Simulation summary

Task: estimate the dielectric-dependent range-separated hybrid r2SCAN result for H_ad–Nb_W complex, free-standing 2H-phase WSe2 single layer.
Answer: most stable charge state for EF at midgap 0.00 e, upper limit of the stable charge-state range 0.00 e and lower end of the range of stable charges -1 e

Q: What does r2SCAN+rVV10 give for Ga_W in free-standing monolayer 2H-WS2?
A: The most stable charge state for EF at midgap is 0.00 e.

Q: What does r2SCAN+rVV10 give for Cu_S in free-standing monolayer 2H-MoS2?
A: The most stable charge state for EF at midgap is 0.00 e.